Calculated properties

hybrid DFT (HSE06) gives the point defect Mo_Ta in monoclinic ordered YTa₀.₅Nb₀.₅O₄ (space group Cm) (1 in 4) an a-axis length of 13.42 Å, a b-axis length of 3.967 Å, a cell parameter along the c axis of 7.105 Å, a mean distance between the dopant and its 6 nearest neighbours of 1.994 Å and an atomic volume change ΔΩ/Ω_0 of -0.224 %.
DFT (r2SCAN) gives triclinic MnPdO₄ (space group P-1) an a-axis length of 4.365 Å, a b-axis length of 5.412 Å and a cell parameter along the c axis of 5.430 Å.
DFT (r2SCAN) gives Fe substituting for Ir in Ir2Rh7 (space group P-31m) (1 in 6) an a-axis length of 4.658 Å, a cell parameter along the c axis of 6.592 Å, a mean distance between the dopant and its 12 nearest neighbours of 2.674 Å and an atomic volume change ΔΩ/Ω_0 of -0.384 %.
DFT (r2SCAN) predicts that the point defect Sn_Sb (site 3 of 3) in tetragonal Sr₂Pd₃CuSb₄ (space group P-4m2) (1 in 16) has an a-axis length of 4.645 Å, a cell parameter along the c axis of 10.79 Å, a mean distance between the dopant and its 5 nearest neighbours of 2.677 Å and an atomic volume change ΔΩ/Ω_0 of 0.070 %.
hybrid DFT (HSE06) gives LiMnPO5 (space group P-1) an a-axis length of 5.096 Å, a b-axis length of 5.177 Å and a cell parameter along the c axis of 6.814 Å.
DFT (r2SCAN) gives the point defect S_N (site 2 of 5) in monoclinic Ga₂Al₄N₅As (space group Cm) (1 in 10) an a-axis length of 19.07 Å, a b-axis length of 3.277 Å, a cell parameter along the c axis of 5.162 Å, a mean distance between the dopant and its 4 nearest neighbours of 2.400 Å and an atomic volume change ΔΩ/Ω_0 of 9.098 %.
DFT-PBEsol gives a thin (110)-oriented layer of Ta₄WRu (about 9 Å thick) an a-axis length of 4.511 Å, a b-axis length of 9.737 Å, a mean nearest-neighbor separation of 2.670 Å and a thickness t measured between outermost atomic centres of 6.706 Å.
hybrid DFT (HSE06) gives the point defect Bi_Cu in delafossite YCuO₂ (space group R-3m) (1 in 13) an a-axis length of 3.518 Å, a cell parameter along the c axis of 17.35 Å, a mean distance between the dopant and its 2 nearest neighbours of 2.257 Å and an atomic volume change ΔΩ/Ω_0 of 1.122 %.
DFT (r2SCAN) gives Ge substituting for Ni in L10 NiFe (space group P4/mmm) (25% Ge) an a-axis length of 2.500 Å, a cell parameter along the c axis of 3.702 Å, a mean distance between the dopant and its 12 nearest neighbours of 2.540 Å and an atomic volume change ΔΩ/Ω_0 of 3.675 %.
DFT (r2SCAN) predicts that orthorhombic NiSiSe (space group Pca2₁) has an a-axis length of 5.680 Å, a b-axis length of 5.755 Å, a cell parameter along the c axis of 5.645 Å, a density of 5.966 g/cm3, a mean nearest-neighbor separation of 2.327 Å and a minimum interatomic distance of 2.304 Å.
DFT (r2SCAN) predicts that Zn substituting for Ga (site 1 of 3) in La2InGa4Al3 (space group P-4m2) (1 in 12) has an a-axis length of 4.491 Å, a cell parameter along the c axis of 10.57 Å, a mean distance between the dopant and its 4 nearest neighbours of 2.551 Å and an atomic volume change ΔΩ/Ω_0 of -0.559 %.
DFT (r2SCAN) gives triclinic KGeTe₃ (space group P-1) an a-axis length of 7.360 Å, a b-axis length of 7.799 Å and a cell parameter along the c axis of 8.027 Å.
DFT (r2SCAN) predicts that Sb substituting for Bi in Cu3BiS4 (space group Pmn21) (1 in 4) has an a-axis length of 7.608 Å, a b-axis length of 6.567 Å, a cell parameter along the c axis of 6.394 Å, a mean distance between the dopant and its 4 nearest neighbours of 2.473 Å and an atomic volume change ΔΩ/Ω_0 of -0.982 %.
DFT (r2SCAN) gives the point defect Al_Ge (site 1 of 2) in trigonal Ti₂Ge (space group P31m) (1 in 9) an a-axis length of 6.954 Å, a cell parameter along the c axis of 3.510 Å, a mean distance between the dopant and its 9 nearest neighbours of 2.626 Å and an atomic volume change ΔΩ/Ω_0 of 0.544 %.
DFT (r2SCAN) gives tetragonal PtPd₆Au (space group P4/mmm) an a-axis length of 3.949 Å and a cell parameter along the c axis of 7.833 Å.
DFT (r2SCAN) gives the point defect Bi_Cd (site 1 of 3) in monoclinic Cd₂ZnTe₃ (space group C2) (8.33% Bi) an a-axis length of 14.44 Å, a b-axis length of 6.379 Å, a cell parameter along the c axis of 9.196 Å, a mean distance between the dopant and its 4 nearest neighbours of 3.116 Å and an atomic volume change ΔΩ/Ω_0 of 1.261 %.
hybrid DFT (HSE06) gives orthorhombic Cs₂CdTe₂ (space group Ibam) an a-axis length of 8.035 Å, a b-axis length of 15.48 Å, a cell parameter along the c axis of 7.500 Å, a density of 4.511 g/cm3, a mean nearest-neighbor separation of 3.287 Å and a mean bond length at the Cd site for 4-fold coordination of 2.886 Å.
DFT-PBEsol gives rhombohedral Co₂Pd₂Ni (space group R3m) an a-axis length of 2.605 Å, a cell parameter along the c axis of 31.33 Å, a density of 10.53 g/cm3, a mean nearest-neighbor separation of 2.497 Å and a minimum interatomic distance of 2.419 Å.
DFT (r2SCAN) predicts that TiMoCN (space group P63mc) has an a-axis length of 2.915 Å and a cell parameter along the c axis of 11.13 Å.
DFT (r2SCAN) gives trigonal Sr₃TaTi₂O₉ (space group P-3m1) an a-axis length of 5.589 Å and a cell parameter along the c axis of 6.856 Å.
DFT-PBEsol gives Bi substituting for Ge (site 1 of 2) in Pt2Ge (space group P31m) (1 in 18) an a-axis length of 6.839 Å, a cell parameter along the c axis of 3.436 Å, a mean distance between the dopant and its 9 nearest neighbours of 2.757 Å and an atomic volume change ΔΩ/Ω_0 of 1.698 %.
DFT-PBEsol gives the point defect Sn_Ga in cubic FeRhCoGa (space group F-43m) (1 in 8) an a-axis length of 5.851 Å, a mean distance between the dopant and its 8 nearest neighbours of 2.592 Å and an atomic volume change ΔΩ/Ω_0 of 1.695 %.
DFT (r2SCAN) gives the point defect Ga_Pd in orthorhombic K₂PdS₂ (space group Immm) (1 in 7) an a-axis length of 3.622 Å, a b-axis length of 7.181 Å, a cell parameter along the c axis of 9.371 Å, a mean distance between the dopant and its 4 nearest neighbours of 2.353 Å and an atomic volume change ΔΩ/Ω_0 of 0.832 %.
hybrid DFT (HSE06) gives the point defect Al_B in rhombohedral BaB₂GeO₆ (space group R-3) (25% Al) an a-axis length of 4.894 Å, a cell parameter along the c axis of 17.66 Å, a mean distance between the dopant and its 3 nearest neighbours of 1.764 Å and an atomic volume change ΔΩ/Ω_0 of 4.174 %.